HLiO6Ta2 in P1, no. 1 / r²SCAN+rVV10 / E_form: -2.73 eV/atom
rutile ZnF2 in P42/mnm / DFT (PBE) / bulk modulus B0: 96 GPa [observed: bulk modulus = 105.2 GPa (adiabatic)]
OSeTi in Pmmn, no. 59 / DFT (PBE) / total magnetic moment per atom: 0.00 μB per atom
Ni9Sn in Cmmm, no. 65, double counting: fixed, kelvin: 600 / PBEsol+DMFT at 600 K with a fixed double counting, paramagnetic / energy gap from paramagnetic DMFT: 0.0 eV / DMFT mass renormalization: 2.1 / Sommerfeld constant per formula unit calculated within DMFT: 122.9 mJ/(mol K²) / maximum persistent local moment μ_loc (one Cartesian component, paramagnetic DMFT): 0.3 Bohr magnetons / maximum DMFT instantaneous local moment √⟨m_z²⟩: 1.04 Bohr magnetons
BaBiF5 in R3m / PBE0 / total magnetic moment per atom: 0.00 μB per atom
MoNNa3O3 in Pmn21, no. 31 / DFT (PBE) / total magnetic moment per atom: 0.00 μB per atom
Cs4F2P2V in I4/mmm, no. 139 / r2SCAN meta-GGA / E_form: -1.61 eV/atom
lithium iron dioxide (LiFeO2) in C2/m, no. 12 / r²SCAN+U / computed minimum direct band gap: 2.28 eV